Crystal, Space group, Case, Method, Remark, Result
CuPd3Y4, Pmm2, "Sr dopant on an Y site (next to 7 Pd), 1-in-16 replacement", r2SCAN, -, lattice constant a 3.794 Å; lattice constant b 4.502 Å; lattice constant c 10.52 Å; mean distance from the doped site to its 7 nearest neighbours 3.114 Å; change in volume per atom 1.185 %
Fe5Pd7(100), C2/m, 6.6-Å-thick slab, r2SCAN+rVV10, -, density of states within about 0.2 eV of the Fermi level 0.806 states/eV per atom; spin polarisation near the Fermi level -63.93 %; largest spin moment on one atom 3.478 μB
ordered InP0.5Sb0.5, P-3m1, "neutral Sb vacancy (site 1 of 2), 36-atom simulation cell", r2SCAN, -, density of states within about 0.4 eV of the Fermi level 0.362 states/eV per atom
CoCu2Ni3(100), Pmn2_1, 6.2-Å-thick slab, HSE03, -, density of states within about 0.2 eV of the Fermi level 0.264 states/eV per atom; spin polarisation near the Fermi level -4.49 %; largest spin moment on one atom 2.094 μB
ordered Sr0.5Ca0.5Se2, P4/nbm, -, revPBE0, -, computed band gap 2.13 eV
Co6BSn2, Fm-3m, "(111) surface, 12.9 Å film", r2SCAN+rVV10, -, density of states within about 0.2 eV of the Fermi level 0.444 states/eV per atom; spin polarisation near the Fermi level -24.80 %; largest spin moment on one atom 1.670 μB
CoV(10-10), P6_3/mmc, 8.1-Å-thick slab, PBEsol, -, surface energy 3.18 J/m²
GeMn2SiY(100), I4mm, 5.8-Å-thick slab, HSE06, -, net moment 1.31 μB per atom
C4Ta2TiW, -, "(100)-cut slab, approximately 9 Å thick, with V on the outermost Ti sites", r2SCAN, -, computed band gap 0.00 eV
BaO6Sc2Sr2, I4/mmm, "Bi dopant on a Sr site, 1-in-6 replacement", r2SCAN+D3(BJ), doubtful: it includes the strain energy of another functional's geometry, substitution energy 5.67 eV
CdI2-type S2Si, -, "Nb dopant on a Si site, 6.25% Nb-doped", MS1, -, net spin moment of the cell 0.995 μB; largest spin moment on one atom 0.635 μB
PdPt14Ru, P4/mmm, "neutral Pt vacancy (site 1 of 5), 32-atom supercell, elemental reference states", r2SCAN, -, defect formation energy 0.43 eV
IrRuCo2Ni4Al8, Fmm2, -, MS-B86bl, doubtful, largest spin moment on one atom 0.807 μB
AgMgSr, -, "(100)-cut slab, thickness: approx. 9 Å, indexing: ordered cell, substitution: Hg for outermost Ag", SCAN+rVV10, doubtful, density of states within about 0.2 eV of the Fermi level 0.772 states/eV per atom
CMo2Ta(11-20), P6_3/mmc, 6.0-Å-thick slab, optB88-vdW, doubtful: it includes the strain energy of another functional's geometry, surface energy 2.85 J/m²
Zr4Cu4SiGe3As4, I-42m, -, PBEsol, -, computed band gap 0.00 eV